spinel CdIn<sub>2</sub>Se<sub>4</sub>, (110) surface by r²SCAN+rVV10 (remark: may be polar) => surface energy 0.55 J/m²
ScSbO<sub>4</sub> [P2<sub>1</sub>/c], (11-1) surface by r²SCAN => surface energy 1.19 J/m²
Na<sub>2</sub>BiNbO<sub>6</sub> [P2<sub>1</sub>/c], (101) surface by r²SCAN (remark: may be polar) => surface energy 1.27 J/m²
Li<sub>2</sub>LaAlSe<sub>4</sub> [I-42m], (110) surface by r²SCAN => surface energy 0.49 J/m²
Sr<sub>5</sub>Cu<sub>2</sub>O<sub>8</sub> [I4/mmm], (101) surface by r²SCAN+U => surface energy 0.90 J/m²
ScNb [Pm-3m], (210) surface by r²SCAN (remark: perhaps lowered by a distortion) => surface energy 1.52 J/m²
TaBeSi [P6<sub>3</sub>/mmc], (11-24) surface by r²SCAN => surface energy 1.52 J/m²
Pd<sub>2</sub>Pt [Pnma], (210) surface by r²SCAN+rVV10 => surface energy 1.99 J/m²
Co<sub>3</sub>IrGe<sub>3</sub>Sb<sub>6</sub>Te<sub>3</sub> [R-3], (10-11) surface, spin polarization neglected by r²SCAN => surface energy 0.82 J/m²
La2GeS [I41/amd], (101) surface by r²SCAN => surface energy 0.87 J/m²
CdZnAs<sub>4</sub> [F222], (010) surface by r²SCAN+rVV10 => surface energy 0.65 J/m²
MgBr<sub>2</sub>·6H<sub>2</sub>O [C2/m], (31-1) surface by r²SCAN+rVV10 => surface energy 0.25 J/m²
domeykite (Cu<sub>3</sub>As), (110) surface by r²SCAN => surface energy 0.82 J/m²
gamma-Be<sub>2</sub>(BO<sub>3</sub>)F, (01-12) surface by r²SCAN => surface energy 0.82 J/m²
BaAl<sub>2</sub>Ge<sub>2</sub> [I4/mmm], (103) surface by r²SCAN => surface energy 0.56 J/m²
Li<sub>10</sub>Au<sub>3</sub>Zn<sub>4</sub>GaAl<sub>2</sub>As<sub>10</sub> [C2], (111) surface by r²SCAN => surface energy 0.54 J/m²